Simulation summary

compound; system; method; remark; result
amorphous InGaZnO4 of low density (5.24 g/cm³); "O atom (bonded to 2 In and 2 Ga; to 2 In and 1 Ga without the defect; 3.88 Å from the defect) at an O vacancy holding one H (charge -1; as H on metal; the missing O was bonded to 1 Ga and 2 Zn; nearest metals Zn at 1.3 Å, Zn at 1.6 Å, Ga at 1.7 Å, In at 3.1 Å and Zn at 3.5 Å)"; r2SCAN; "such values missed their lab check; a learned potential made the glass; metals trap two of the electrons, and in HSE06 such forms are almost never as stable as charge +1"; "nuclear quadrupole coupling constant C_Q of ¹⁷O 3.64 MHz; EFG asymmetry parameter η 0.65"
amorphous InGaZnO_x (In/Ga/Zn molar ratio 3/1/2); "O atom (bonded to 1 In, 1 Ga and 1 Zn; to 1 In, 2 Ga and 1 Zn without the defect; 2.74 Å from the defect) at an O vacancy (charge +2; the missing O was bonded to 2 In and 1 Zn; nearest metals Zn at 2.0 Å, In at 2.3 Å, In at 2.6 Å, Ga at 3.2 Å and Zn at 3.3 Å)"; HSE06 on r²SCAN geometries; "such values missed their lab check; a learned potential made the glass"; nuclear quadrupole coupling constant C_Q of ¹⁷O 4.36 MHz